{"formula": "gas-phase abstraction (η6-ethylbenzene)(η4-1,3-butadiene)ruthenium + NH2 → Ru(cyclo[C(CH2CH2)CHCHCHCHCH])(CH2CHCHCH2) + NH3", "case": "PhEt: ethylbenzene", "xc": "ωB97M-V//ωB97X-D3(BJ)", "remark": "this method missed its lab check on activation energies", "activation enthalpy at 298 K relative to the separated reactants on the doublet surface [kJ/mol]": 28.1}